| Formula | Symmetry | System | Method | Isomer shift at Sn nuclei (CaSnO3 or SnO2 standard) [mm/s] | Electric quadrupole splitting at the tin nucleus [mm/s] | V_zz(Sn) [×10²¹ V/m²] | EFG asymmetry (Sn) |
|---|---|---|---|---|---|---|---|
| BaAu2GaSn | P4/nmm, No. 129 | 119Sn Mössbauer effect | r2SCAN | 2.01 | -0.49 | 5.86 | 0.00 |
| Pd13Sn2 | P-1 | 119Sn Mössbauer spectrum | r2SCAN | 1.40 | 0.11 | 1.11 | 0.99 |
| Mg4Zn3Sn | P4/mmm, No. 123 | 119Sn Mössbauer effect | r2SCAN | 2.21 | 0.13 | -1.58 | 0.00 |
| Cs2SnS2 | P21/c, No. 14 | 119Sn Mössbauer effect | r²SCAN+rVV10 | 2.59 | 1.63 | -18.6 | 0.58 |
| Rh2SnP | P21/c, No. 14 | 119Sn Mössbauer effect | r2SCAN | 1.74 | -1.04 | 11.1 | 0.90 |
| La6Sn2GeTe3 | C2/m, No. 12 | 119Sn Mössbauer effect | r²SCAN+rVV10 | 2.00 | 0.12 | -1.47 | 0.33 |
| Ga2Al2Sn | P4/mbm | 119Sn Mössbauer spectrum | r2SCAN | 2.67 | 0.90 | -10.9 | 0.00 |
| Mg14VSn | Amm2 | 119Sn Mössbauer spectrum | r2SCAN | 2.09 | 0.63 | -6.75 | 0.89 |
| Rb2HgSnTe4 | I-42m | 119Sn Mössbauer spectrum | r²SCAN+rVV10 | 1.84 | 0.12 | -1.48 | 0.00 |
| In2Sn | I4/mmm, No. 139 | 119Sn Mössbauer effect | r2SCAN | 2.86 | -0.33 | 3.93 | 0.00 |
| SrSnS3 | Pnma, No. 62 | 119Sn Mössbauer effect | r2SCAN | 1.17 | 0.61 | -6.99 | 0.60 |
| Hf4ZnSnN2 | P-6m2, No. 187 | 119Sn Mössbauer effect | r2SCAN | 1.96 | 1.97 | -23.8 | 0.00 |
| AuSn2Sb2 | Pbam | 119Sn Mössbauer spectrum | r²SCAN+rVV10 | 2.72 | 0.65 | -7.74 | 0.34 |
| Y3Ir2PdSn3 | P-62m, No. 189 | 119Sn Mössbauer effect | r2SCAN | 1.69 | 0.92 | -11.1 | 0.11 |
| Ti5Sn3O | P63/mcm, No. 193 | 119Sn Mössbauer effect | r2SCAN | 1.69 | 1.44 | -15.8 | 0.77 |
| Rh2CrSn | P4/mmm, No. 123 | 119Sn Mössbauer effect | r2SCAN | 1.36 | -0.26 | 3.18 | 0.00 |
| C40 HfSn2 | - | 119Sn Mössbauer effect | r2SCAN | 1.99 | 1.10 | -12.4 | 0.64 |
| MgIn5Sn | P4/mmm, No. 123 | 119Sn Mössbauer effect | r2SCAN | 2.66 | -0.28 | 3.32 | 0.00 |
| Rb2SnSb2Se6 | P-3, No. 147 | 119Sn Mössbauer effect | r²SCAN+rVV10 | 1.42 | 0.10 | -1.24 | 0.00 |
| Hf5FeSn3 | P63/mcm, No. 193 | 119Sn Mössbauer effect | r2SCAN | 1.63 | 0.85 | -9.50 | 0.69 |
| ZnSnP2 | P-4m2 | 119Sn Mössbauer spectrum | r2SCAN | 1.64 | 0.05 | -0.62 | 0.00 |
| Au8Zn2Sn | C2/m, No. 12 | 119Sn Mössbauer effect | r2SCAN | 2.58 | -1.43 | 16.5 | 0.55 |
| YRh5Sn2 | Immm | 119Sn Mössbauer spectrum | r2SCAN | 1.69 | 1.12 | -12.9 | 0.56 |
| Ag2Au8Sn | C2/m, No. 12 | 119Sn Mössbauer effect | r2SCAN | 2.23 | 0.19 | -2.17 | 0.45 |
| Sr2PtSnO6 | P21/c | 119Sn Mössbauer spectrum | r2SCAN | 0.14 | 0.06 | -0.64 | 0.92 |
| Rh3InSnSe2 | R-3m, No. 166 | 119Sn Mössbauer effect | r2SCAN | 2.10 | 2.28 | -27.5 | 0.00 |
| La2MgSnO6 | R-3, No. 148 | 119Sn Mössbauer effect | r2SCAN | 0.10 | -0.15 | 1.83 | 0.00 |
| CaPd4GaSn2 | R-3m | 119Sn Mössbauer spectrum | r2SCAN | 1.75 | -0.96 | 11.5 | 0.00 |
| Ba3Ir4Sn4 | I-43m, No. 217 | 119Sn Mössbauer effect | r2SCAN | 1.78 | 1.26 | -15.2 | 0.00 |
| ZnFeSnO4 | P4122, No. 91 | 119Sn Mössbauer effect | r2SCAN | 0.30 | -0.24 | 2.74 | 0.54 |
| SrPd7Sn2P2 | C2/m, No. 12 | 119Sn Mössbauer effect | r2SCAN | 2.01 | 1.26 | -15.2 | 0.02 |
| SrPdSn | C2/m | 119Sn Mössbauer spectrum | r2SCAN | 1.96 | -1.49 | 15.7 | 0.96 |